Simulation summary

## 3C-SiC (F-43m), Ni<sub>Si</sub>, charge -1, 3 unpaired electrons, no free-carrier scattering
HSE06 (partly with r²SCAN force constants) + T-matrix and Boltzmann transport results
remark: the same calculation in r2SCAN missed its lab check on dopants that give free carriers; the defect's scattering is probably a little low; leaves out scattering by the defect's spin or reorientation; may not be converged in the phonon mesh; from a small supercell, whose images affect the defect strongly
phonon thermal conductivity at 300 K and a defect density of 1 × 10¹⁷ cm⁻³: 539 W m-1 K-1
lattice thermal conductivity (LTC) with 1 × 10^18 defects/cm^3 at T = 300 K: 525 W m-1 K-1
κ<sub>L</sub> at 300 K with 1 × 10¹⁹ defects/cm³: 444 W m-1 K-1
κ<sub>ph</sub> (T = 300 K, N<sub>def</sub> = 1 × 10²⁰ cm⁻³): 267 W m-1 K-1
lattice thermal conductivity at 300 K for a defect concentration of 1 × 10²¹ cm⁻³: 125 W m-1 K-1